Calculated properties

Q: What does rev-vdW-DF2 give for the band of the symmetric Hf-N stretch of N bonded to two C and Hf (mixed with the rock of CH3 bonded to N; symmetric N-C stretch of CH3 bonded to N; one mode per cell) at the reacting site after the step Si-H* + Hf(NMe2)4 → Si-Hf(NMe2)3* + HNMe2 on H-terminated Si0.5Ge0.5(100)-(2×1) (one H per dimer atom) (cell covering 1.2 square nanometres) (remark: one random arrangement of the alloy; the product may have lower forms)?
A: The mean internuclear distance r of the bonds taking part in the stretch is 2.020 angstrom.

Q: What does PBEsol give for the band of the skeletal bend at B bonded to two Cl and Si (mixed with the skeletal bend at Si bonded to B and three Si; motion of the slab's own bonds; one mode per cell) at the reacting site after the step BCl3(g) → BCl2* + Cl* (at the two atoms of one dimer (bare Si and bare Si)) on Si(001)-(2×1) surface terminated with hydrogen except at the reaction site (cell covering 2.4 square nanometres) (remark: not checked against measurements; the product may have lower forms)?
A: The out-of-plane IR intensity per cell is 0.5 km/mol.